Simulation summary

PdPtSi(100) (I4̄m2, No. 119), 4.1 Å thick film | PW91 (remark: doubtful: it includes the strain energy of another functional's geometry) | γ_surf: 1.36 J m-2
MgSe₂Zn(112̄0) (P3m1, No. 156), 8.2 Å thick film | PET-OMat-S+D3(BJ) (machine-learned potential) | γ_surf: 0.52 J m-2
HfSi₄Ti(001) (C2/m, No. 12), 21.7 Å thick film | rev-vdW-DF2 (remark: doubtful: it includes the strain energy of another functional's geometry) | γ_surf: 1.75 J m-2
BiO₂TeY(100) (I4mm, No. 107), 5.8 Å thick film | DFT (LDA) | γ_surf: 1.17 J m-2
PdPtTe₄(001) (P2₁/c, No. 14), 10.0 Å thick film | DFT-PBE (remark: doubtful: it includes the strain energy of another functional's geometry) | γ_surf: 0.18 J m-2
wurtzite HgSe(112̄0) (P6₃mc, No. 186), 6.5 Å thick film | DFT-PBEsol | γ_surf: 0.19 J m-2
theta-NTa(112̄0) (P6̄m2, No. 187), 8.8 Å thick film | DFT-PBE (remark: doubtful: it includes the strain energy of another functional's geometry) | γ_surf: 3.14 J m-2
NaSb (P21/c), (001) surface, 11.0 Å film | DFT (r2SCAN) | γ_surf: 0.23 J m-2
Fe₃Re(0001) (P6₃/mmc, No. 194), 8.1 Å thick film | PET-OMat-S (machine-learned potential) | γ_surf: 2.71 J m-2
InMgRuZr(110) (P4mm, No. 99), 4.6 Å thick film | DFT-PBEsol | γ_surf: 1.38 J m-2
Ag₃Au(0001) (P6₃/mmc, No. 194), 11.8 Å thick film | EAM (force field) | γ_surf: 0.94 J m-2
VNbO4 (I41md), (110) surface, 7.0 Å film | SevenNet-l3i5 (machine-learned potential) | γ_surf: 0.90 J m-2
AuGe₂SbTe₅(112̄0) (P3m1, No. 156), 4.2 Å thick film | DFT-PBEsol | γ_surf: 0.24 J m-2
Pd2Au3 (C2/m), (100) surface, 12.1 Å film | PET-OMat-S (machine-learned potential) | γ_surf: 1.22 J m-2
TaTiSi2 (Cmmm), (100) surface, 8.9 Å film | DFT-PBE | γ_surf: 1.97 J m-2
B2 LaMg(110) (Pm3̄m, No. 221), 11.2 Å thick film | MACE-MPA-0 (machine-learned potential) | γ_surf: 0.68 J m-2